Simulation summary

amorphous indium gallium oxide with an atomic In:Ga ratio of 2:1, In atom (with a share of the trapped electrons; neighbours O at 2.15, 2.23, 2.24, 2.27 and 2.31 Å; nearest metal In at 2.79 Å; 1.99 Å from the defect) at an O vacancy (charge 0; the missing O was bonded to 3 In and 1 Ga; nearest metals In at 1.7 Å, In at 2.0 Å, Ga at 2.2 Å, In at 2.7 Å and Ga at 3.3 Å) | HSE06 on r2SCAN geometries (remark: such values missed their lab check, which had only other elements; a learned potential made the glass; includes a lasting rearrangement of the glass) | quadrupole coupling constant C_Q of ¹¹⁵In -131 MHz | quadrupolar asymmetry 0.49
adlayer of atomic I on Ni-terminated δ-Ni2Si(100) (axes b < a < c), slab area 1.05 × 10⁻¹⁴ cm² per cell | optB88-vdW//rev-vdW-DF2 (remark: not checked against measurements) | average formation energy per adsorbate with respect to I2 gas, 6.7 adsorbates/nm² -1.46 eV | average formation energy per adsorbate with respect to I2 gas, 7.6 adsorbates/nm² -1.43 eV
Li5Ni3N3 (space group P-62m) | RPBE (remark: not checked against measurements) | total Fermi surface area, summed over both spins 25.3 Å⁻² | average Fermi velocity 5.66 ×10⁵ m/s | g(EF), electronic density of states per atom at the Fermi level 0.333 states/(eV atom)
zinc-blende GaAs (space group F-43m), interstitial Na, in the growth that favours it most, with chemical potentials relative to the elements of -0.61 eV for Na | r2SCAN with HSE06 band edges (remark: a lower state may be missing; not checked against measurements) | energy of formation for net charge +1 with the electron chemical potential at the VBM 0.55 eV | defect formation energy at mid-gap 1.23 eV
tetragonal (P42/nmc) HfO2 co-doped with Y on 3.12% and Gd on 3.12% of the cation sites, with compensating vacancies on 1.56% of the O sites, 0 GPa, Hf30YGdO63 quasirandom supercell, single configuration | DFT (PBEsol) (remark: not checked against measurements) | mean electronic dielectric constant 5.13
amorphous HfO2 surface bearing 6.7 OH groups per nm², MoCl5 adsorbed on a full inhibitor layer of acetylacetone (enol) (bound by Hacac + OH* → C5H7O2* + H2O; 3.3 per nm²), less one molecule per cell,, 1.19 nm² of surface per supercell | transition-state theory on HSE06-D3(BJ)//r2SCAN+rVV10 (remark: not checked against measurements; its electronic state is in doubt; one patch of a glass that a learned potential made; with estimated vibrations) | Arrhenius E_des for intact molecular desorption at 400 °C 0.60 eV | common logarithm of k_des in s⁻¹ for the molecularly adsorbed species leaving intact at 250 °C 10.7 | common logarithm of k_des in s⁻¹ for the molecularly adsorbed species leaving intact at 400 °C 12.0 | common logarithm of k_des in s⁻¹ for the molecularly adsorbed species leaving intact at 550 °C 12.8
hydroxylated (0001) surface of α-quartz SiO2 (geminal silanols, 9.7 OH/nm²), ordered monolayer of the silanetriol C11H24O3Si (O-H* + R-Si(OH)3 → O-Si(OH)2R* + H2O, R = undec-10-enyl), areal density 3.25 nm⁻², 2-molecule supercell | rev-vdW-DF2 (remark: this kind of calculation missed its lab check; the silanes aren't cross-linked; includes a rearrangement of the surface) | monolayer height, measured from the uncoated surface's highest atom to the molecules' highest atom with H omitted 10.3 angstrom
MnP-type NiSi(010)/7 N atoms per nm²/MnP-type NiSi(010) junction, written bottom/top, parallel close-packed rows | RPBE (remark: the same calculation in r2SCAN missed its lab check; an idealized interface) | W_sep (weakest cleavage plane) 1.73 J/m²
bare Si(100), with buckled dimers (p(2×2)), one impact of a neutral 50 eV Ar atom, incident at 30° from the normal, on a line that passes 0.40 Å from Si 0.7 Å below the top and 1.33 Å from Si 1.4 Å below the top, slab at 0 K, at the moment of the greatest force on the projectile | PBEsol on r2SCAN geometries (remark: not checked against measurements; one trajectory, not a mean) | potential energy relative to the slab at rest and the projectile at infinity 20.07 eV
tetragonal HfO2 (P42/nmc) whose O sites are 3.12% vacant, uncompensated, unstrained Hf32O62 supercell | r2SCAN+rVV10 | density 10.602 g/cm³ | effective frequency of the polar phonons 154 cm-1
GaMe3 adsorbed on bare C54-TiSi2(001), coverage 0.64 per nm², intact | r2SCAN+rVV10 (remark: the thin slab distorts; the surface is metastable, as it has a lower form; at best metastable, as a reacted form is lower in r2SCAN+rVV10) | d_min(Ga_ads-Ti_surf) 3.10 angstrom | d_min(C_ads-Ti_surf) 2.61 angstrom | d_min(Ga_ads-Si_surf) 2.46 angstrom | d_min(H_ads-Ti_surf) 2.11 angstrom | largest Δr(Ga–C) upon adsorption 0.089 angstrom | largest Δr(C–H) upon adsorption 0.023 angstrom
rutile TiO2 codoped with 1 Al_Ti and 1 F_O per 8 f.u., lowest-energy arrangement considered, 0% biaxial epitaxial strain, (110) film, space group Cm, ideal rutile axes ordered a ≤ b, single-domain state at 0 K with strain held fixed | DFT (PBEsol) (remark: the same calculation in r2SCAN+rVV10 missed its lab check; the cell is polar, so this may be a frozen ferroelectric's response; undoped rutile TiO2 comes out much too soft) | isotropic average of the static dielectric tensor 112 | static relative permittivity along the film normal 86.7 | static dielectric tensor component εaa 84.0 | total (electronic + ionic) dielectric constant along b 84.0 | static permittivity εc 169
an isolated pair of neutral P and Fe atoms, lowest electronic state found, positive if the Fe end is positive | scalar-relativistic r2SCAN | electric dipole moment at an internuclear distance of 1.8 Å 3.16 D | electric dipole moment at an internuclear distance of 2 Å 3.65 D
gaseous SnClI3, name: chlorotriiodotin | B2GP-PLYP-D3(BJ)//ωB97X-D3(BJ) (remark: not checked against measurements) | IE_v 9.75 eV | AIE 9.31 eV | adiabatic electron affinity (EA_a) 2.74 eV
In2O3 in the amorphous phase, O atom (bonded to 4 In; 3.80 Å from the defect) (the lower in shift of 2 such) at interstitial H (charge -1; as a hydroxyl; nearest metals In at 2.9 Å, In at 2.9 Å, In at 2.9 Å, In at 3.0 Å and In at 3.0 Å) | r2SCAN meta-GGA (remark: not checked against measurements; a learned potential made the glass; it may ionize in a larger cell; metals trap two of the electrons, and in HSE06 such forms are almost never as stable as charge +1; includes a lasting rearrangement of the glass; without the cell's charged background, about 0.2 eV higher per unit of positive charge; with the core hole its sign may differ) | ΔEB(O 1s, initial state) with respect to the pristine-film O average 0.32 eV | O 1s BE shift (initial state only, same atom, defective minus pristine) -0.10 eV
clean Mo(110), reaction MoCp2H2 → MoH(C5H5)2* + H* (MoCp2H2 = bis(cyclopentadienyl)dihydridomolybdenum) at a full inhibitor layer of acetylacetone (enol) (bound by Hacac → C5H7O2* + ½ H2; 3.3 per nm²), 1.54 nm² of surface per supercell | rev-vdW-DF2//r2SCAN+rVV10 (remark: not checked against measurements; a structure isn't fully relaxed; the top may be a constrained point on the way into the layer) | apparent barrier (transition state vs. separated reactants) 5.53 eV | shift of the transition-state energy by the inhibitor, inhibited less uninhibited surface, each at its best site 8.44 eV
free pair of neutral thallium atoms, lowest-energy state found, zero impact parameter, as a function of c.m. collision energy | scalar-relativistic Hartree-Fock (remark: not checked against measurements; lacks spin-orbit coupling, which matters here) | internuclear separation at closest approach for E = 1 eV 2.390 angstrom | internuclear separation at closest approach for E = 3 eV 2.176 angstrom | internuclear separation at closest approach for E = 10 eV 1.899 angstrom | internuclear separation at closest approach for E = 30 eV 1.632 angstrom | internuclear separation at closest approach for E = 100 eV 1.344 angstrom
single N-for-Al substitution in the surface plane of NiAl(110) with mixed Al/Ni termination, N displaced from the lattice site after relaxation | rev-vdW-DF2 | vertical offset of N above the highest atoms of the clean substrate 0.14 angstrom | N off-centering distance 2.34 angstrom | r(N–nearest Ni) 1.81 angstrom | r(N–nearest Al) 1.89 angstrom | Bader charge on N -1.61 e | largest host-lattice atomic displacement u_max 0.37 angstrom
Mg-Zr co-doped wurtzite GaN with 25% Mg and 25% Zr on the cation sites, 0 GPa, Ga24Mg12Zr12N48 quasirandom supercell, single configuration | r2SCAN meta-GGA (remark: not checked against measurements) | lattice constant a 3.358 angstrom | c 5.202 angstrom
bare W(110), bis(cyclopentadienyl)dimethylhafnium adsorbed on a full inhibitor layer of 3-hexyne (bound by hexyne → C6H9* + ½ H2; 3.4 per nm²), less one molecule per cell,, 1.48 nm² cell | r2SCAN+rVV10 | nearest molecule-to-inhibitor H-H distance 2.10 angstrom | vertical position of the precursor's Hf atom relative to the topmost non-hydrogen atom of the unperturbed layer, positive above 2.0 angstrom | net Bader charge on the adsorbed molecule -0.01 e
gaseous SO2Br⁺, singlet, rearranged, cation of: bromodioxosulfur | ωB97X-D3(BJ) | mode 1 harmonic frequency (6 modes sorted low to high) 143 cm-1 | mode 2 harmonic frequency (6 modes sorted low to high) 254 cm-1 | mode 3 harmonic frequency (6 modes sorted low to high) 463 cm-1 | mode 4 harmonic frequency (6 modes sorted low to high) 614 cm-1 | mode 5 harmonic frequency (6 modes sorted low to high) 1028 cm-1 | mode 6 harmonic frequency (6 modes sorted low to high) 1434 cm-1
amorphous indium zinc oxide with an atomic In:Zn ratio of 2:1, O atom (bonded to 2 In and 2 Zn; 3.42 Å from the defect) at an O vacancy (charge +2; the missing O was bonded to 1 In and 3 Zn; nearest metals Zn at 2.0 Å, Zn at 2.0 Å, Zn at 2.3 Å, In at 2.7 Å and In at 3.3 Å) | HSE06 on r2SCAN geometries (remark: such values missed their lab check; a learned potential made the glass; the sign means little, as η is near 1) | ¹⁷O C_Q 1.81 MHz
amorphous gallium zinc oxide with an atomic Ga:Zn ratio of 1:1, Ga atom (bonded to 5 O at 1.88 to 2.09 Å), no defects, quench #1 | HSE06 on r2SCAN geometries (remark: such values missed their lab check; a learned potential made the glass) | quadrupole interaction constant C_Q of the ⁷¹Ga nucleus -23.1 MHz
AlCl(ads) → Al(ads) + Cl(ads) on Al3Ti(110) (Al termination) | optB88-vdW//rev-vdW-DF2 (remark: the same calculation in rev-vdW-DF2 missed its lab check) | activation energy from the adsorbed reactant 0.67 eV | ETS − E(gas-phase reactant) -1.30 eV
aqueous-phase HF attack on a GeH(GeH3)2–H cluster representing germanium with cleavage of the Ge–H bond, microsolvated by 4 additional H2O, c(etchant) = 1 mol/L, direct path without an adduct | ωB97M-V/SMD//B3LYP-D4 (remark: this method missed its lab check; ωB97M-V's barriers for Ge and SiGe are far above those from measured etch rates) | maximum Gibbs energy rise from the reactants or any minimum to a later transition state at 25 °C 142.8 kJ/mol | log10 k (Eyring, per bond, k in s⁻¹, 25 °C, 1 M etchant) -12.2 | log k2 (Eyring, per bond, k2 in M⁻¹ s⁻¹, 25 °C, infinite dilution) -12.2
reaction CH3C(C)CHC(C)CH2* + O* → CH3C(C)CHC(C)CH* + OH* on the Ru(0001) surface | rev-vdW-DF2 (remark: not checked against measurements) | reaction energy E_rxn, non-interacting separate adsorbates 0.95 eV
cubic TaC (space group Fm-3m), interstitial H (H_i) diffusion | r2SCAN meta-GGA (remark: not checked against measurements) | activation barrier for 3D migration neglecting zero-point vibrational energy 0.45 eV | zero-point-corrected energy barrier to three-dimensional migration 0.32 eV
the transition state for diffusion of O into the Al-terminated γ-TiAl(110) surface, indices of the four-atom cell, the most weakly bound atom of an adsorbed layer of 4.4 O atoms/nm² (3 per cell), with the others left on the surface, between its most stable site on the surface and that up to 2.15 Å deep | rev-vdW-DF2 | lower of the two O vibrational frequencies perpendicular to the path (host atoms fixed) 440 cm-1 | larger of the two oxygen normal-mode frequencies transverse to the reaction path with the host immobilized 623 cm-1
cubic PtAl (space group P213), freestanding 0.56 nm (111) film, thickness: 8 atomic layers, surfaces: nonequivalent, top termination: Pt, cut 0.87 Å above the next Al layer, temperature: 300 K, current direction: [1-21] | RPBE on rescaled r2SCAN geometries (remark: not checked against measurements) | ballistic conductance per unit width 3.33 G₀/nm | area-normalized ballistic conductance 0.453 ×10¹⁵ S/m² | area-normalized ballistic conductance relative to bulk 1.96 | CRTA conductivity divided by the bulk value at identical τ 1.56
gaseous Ru(O2CH)2, name: bis(formato)ruthenium | r2SCAN-D4//ωB97X-D3(BJ) (remark: not checked against measurements; a ground state's spin is unsure) | adiabatic electron affinity (EA_a) 1.29 eV | anion VDE 1.39 eV
aqueous Ge–Si oxidation reaction between H2O2 and the GeH3–SiH3 molecular cluster model of SiGe, 1 M etchant, +3 explicit H2O, multi-step oxidation | ωB97M-V/SMD//B3LYP-D4 (remark: this method missed its lab check) | complexation free energy at 25 °C (reactant complex minus separated reactants) 25.1 kJ/mol | Gibbs free energy of the intermediate (bond intact) relative to the separated reactants at 25 °C 105.2 kJ/mol | Gibbs energy of the second transition state relative to the separated reactants (Ge-O forms, Ge-Si breaks, O-O breaks and H transfer, 25 °C) 137.8 kJ/mol | G_rel of the product complex (25 °C, reference: infinitely separated reactants) -404.5 kJ/mol
lone tungsten adatom on a pseudomorphic Zn monolayer film on Cu(111) | RPBE (remark: the same calculation in r2SCAN+rVV10 missed its lab check on metal adatoms; the adatom is metastable, as it's lower once it enters or rearranges the surface; functionals disagree on its spin; the added element's arrangement is assumed) | adsorption energy relative to the free atom (negative = bound) -3.227 eV